DFT results

α-Al2O3 (R-3c), V on Al's site, charge +2, no free-carrier scattering, 1e20 defects/cm³, averaged over directions by HSE06 (partly with r2SCAN force constants) + T-matrix and Boltzmann transport (remark: the same calculation in r2SCAN missed its lab check on dopants that give free carriers; the defect's scattering is probably a little low) => phonon thermal conductivity at 200 K 53.0 W/m-K, phonon thermal conductivity at 400 K 22.3 W/m-K, phonon thermal conductivity at 600 K 14.9 W/m-K
MgZn7Se8 (#216), interstitial iron atom (Fe_i), ordered alloy by DFT (r2SCAN) (remark: a lower state may be missing) => number of unpaired electrons (q = +3) 5, number of unpaired electrons (q = +2) 4, number of unpaired electrons (q = +1) 3, number of unpaired electrons (q = 0) 2, Fe local moment for q = +3 (PAW sphere) 3.58 Bohr magnetons, Fe local moment for q = +2 (PAW sphere) 3.32 Bohr magnetons
amorphous phase of In-Ga-Zn-O with 2:1:3 cation stoichiometry, Zn atom (bonded to 5 O; 2.15 Å from the defect) at an O vacancy with two H 3.6 and 3.9 Å away (charge +2; as one H on metal and a hydroxyl; the missing O was bonded to 1 In and 3 Zn; the metals nearest to the vacant site are Zn at 1.7 Å, Zn at 2.2 Å, Zn at 2.2 Å, In at 2.5 Å and Zn at 3.0 Å) by HSE06 on r2SCAN geometries (remark: such values missed their lab check; a learned potential made the glass) => ⁶⁷Zn NMR quadrupolar coupling parameter C_Q -24.8 MHz
amorphous phase of In-Ga-Zn-O with 3:1:2 cation stoichiometry, O atom (bonded to 2 Ga and 1 Zn; to 1 In, 2 Ga and 1 Zn without the defect; 2.56 Å from the defect) at an O vacancy with one H 2.8 Å away (charge -1; as H on metal; the missing O was bonded to 1 In, 1 Ga and 2 Zn; the metals nearest to the vacant site are Ga at 1.5 Å, In at 1.8 Å, Zn at 2.7 Å, Zn at 2.9 Å and Zn at 3.0 Å) by LAK on r2SCAN geometries (remark: such values missed their lab check; a learned potential made the glass; it may ionize in a larger cell; metals trap two of the electrons, and in HSE06 such forms are almost never as stable as charge +1) => oxygen-17 quadrupolar coupling C_Q 4.23 MHz
B1 MgO, scandium-vacancy pair (ScMg–VO), lowest-energy structure taken separately for each charge by hybrid DFT (HSE06) (remark: the supercell may bias an open shell's anisotropy; not checked against measurements) => formation energy change ΔE_form of the defect in charge state 0 for a -1.5% hydrostatic change in cell volume 120 meV, formation energy change ΔE_form of the defect in charge state 0 for a +1.5% hydrostatic change in cell volume -120 meV, ΔEf at -2% biaxial strain in the (001) plane, lowest-energy defect orientation, q = 0 134 meV, ΔEf at +2% biaxial strain in the (001) plane, lowest-energy defect orientation, q = 0 -264 meV, strain-induced shift in formation energy for the lowest-energy defect orientation, uniaxial stress along [110], -1% strain, q = 0 32 meV, strain-induced shift in formation energy for the lowest-energy defect orientation, uniaxial stress along [110], +1% strain, q = 0 -65 meV
InP(110) at zero adsorbate coverage, etch step (*F)(*P)(*PF)2InF2 → the surface without it + InF3(g) (InF3 leaving; once the site has reacted with 3 F2), surface area of 1.47 nm² per cell by rev-vdW-DF2//r2SCAN+rVV10 (remark: not checked against measurements; other bonds change too) => net reaction energy after product desorption 2.15 eV, desorption energy of the product molecule 1.85 eV
gas-phase dissociative electron attachment e⁻ + Sc(NH2)(NEtMe)2 → Sc(NH2)(NEtMe)⁻ + NEtMe by r2SCAN-D4//ωB97X-D3(BJ) (remark: not checked against measurements) => thermochemical reaction threshold ΔE(0 K) 3.08 eV
SiHI3 on Si-precovered (15.3 nm⁻²) Ni-terminated δ-Ni2Si(100), b<a<c, in-plane cell area 1.05 nm² by rev-vdW-DF2 => q_Bader(ads) 0.01 e, Δφ on adsorption -0.38 eV, highest harmonic vibrational frequency of the adsorbate 2173 cm^-1
B-site-doped BAs (F-43m) with 5.7×10²⁰ Mg atoms per cm³ (1.56% of that sublattice), periodic dopants in charge state q = 0, undoped lattice parameters from r2SCAN, w/o SOC by HSE06 on r2SCAN geometries (remark: this method missed its lab check) => calculated change in the gap between the host-like VBM and CBM on doping -0.183 eV
fluorinated monoclinic HfO2(-111), with 18.3 F per nm², surface Hf atom (bonded to 3 O and 4 F, and to N of the adsorbate; 2.1 Å below the adsorbate-free surface's top heavy atom) beside intact adsorbed NH3, coverage 0.76 per nm² by r2SCAN+rVV10 (remark: the surface is metastable, as it has a lower form; a bond of the surface opens) => minimum Hf–O bond length 1.96 Å, longest Hf–O bond length 2.30 Å, minimum Hf–F bond length 2.05 Å, longest Hf–F bond length 2.38 Å, distance from surface Hf to the bonded N atom of the adsorbate 2.36 Å
Ru (P63/mmc), ordered alloy with Ir on 1 of 16 Ru sites, neutral Ru15Ir cell of symmetry P-6m2, in tension along [0001], other stresses relaxed by DFT (r2SCAN) => deformation energy ΔE at 11% strain in tension 241.2 meV atom⁻¹, deformation energy ΔE at 12.5% strain in tension 294.5 meV atom⁻¹, deformation energy ΔE at 15% strain in tension 380.5 meV atom⁻¹
clean GaAs(110), reaction Zn(CH3)2(g) → ZnCH3* + CH3* (dissociative adsorption; ZnCH3 goes to the As atom and CH3 to the Ga atom) at two top atoms that face each other across a trough (bare Ga and bare As), 1.35 nm² cell by r2SCAN+rVV10 => change in activation energy on including ZPE, with the adsorbed state as the initial state -0.02 eV, ZPE correction to the transition state energy, referenced to the separated reactants 0.02 eV, ZPE correction to the adsorption energy of the unreacted adsorbed state 0.04 eV, ZPE contribution to the overall reaction energy, from the separated reactants to the product 0.05 eV
α-cristobalite SiO2(101) with 4.9 single silanols per nm², etch step (*O)3Si(NH2) + H2O(g) → (*O)2Si(NH2)(OH) + *OH (H2O breaking the Si-O back bond), 1.63 nm² cell by rev-vdW-DF2//r2SCAN+rVV10 (remark: not checked against measurements) => initial-state adsorption energy Ead (negative for binding) -0.70 eV
the reaction SiCH3* → CH3* + Si* on Si/Ti-terminated Ti5Si3(0001) by harmonic transition-state theory on rev-vdW-DF2 (remark: this method missed its lab check on barriers; the program warned about an electronic state; the barrier may be too low, as DFT didn't follow the whole path) => lg(k_fwd/s⁻¹) at 200 °C 2.1, lg(k_fwd/s⁻¹) at 300 °C 4.1, lg(k_fwd/s⁻¹) at 400 °C 5.5, log10 of the reverse rate constant in s⁻¹ at 300 °C, per site at unit coverages -0.6
Zn segregant at the N-terminated Mo(110)/TiN(111) coincidence interface, one impurity atom per 0.98 nm², near-coincidence match of 14:13 surface cells, in-plane rotation 0.8°, misfit accommodated by straining TiN 0.2% and -2.7% by DFT (PBEsol) (remark: the same calculation in r2SCAN missed its lab check; an idealized interface, with no sites tried inside the TiN; the fracture surfaces are metastable) => Rice-Wang ΔW_sep per solute, solute retained on the cleaved Mo surface (< 0 embrittling) -1.25 eV
WC-type TaN, diffusion of tantalum-site molybdenum via tantalum vacancies, path: the lowest for long-range travel within one plane by DFT (PBEsol) (remark: a rival form or path lies close; not checked against measurements) => ΔVm (> 0 if the migration barrier rises under compression) 4.6 Å³, dE_m/dε for in-plane biaxial strain, (001) plane (ε > 0 in tension) -161 meV/%, min. dE_m/dε over orientations (uniaxial stress ∥ [100], tensile ε > 0) -102 meV/%, highest change in migration barrier per unit tensile strain over all orientations, uniaxial stress along [100] 34 meV/%